Calculated properties

With HSE06, we obtain for a neutral vacant O site (site 5 of 8) in ordered Hf₀.₂₅Ti₀.₇₅O₂ [Cm] (36 atoms/cell) a computed widest gap near the Fermi level of 2.822 eV and a computed gap between filled and empty levels of 0.900 eV.